* triclinic Te₂Br₂Cl₂ (space group P1, #1): a photovoltaic cell's simulation (drift-diffusion, with HSE06's gap and AMSET on r2SCAN's bands) monochromatic cell efficiency η at 520 nm 43.5 %, FF under 520 nm laser irradiation 85 %, zero-bias spectral responsivity (SR) at a laser wavelength of 520 nm 396 mA/W, Voc (520 nm laser) 1.29 V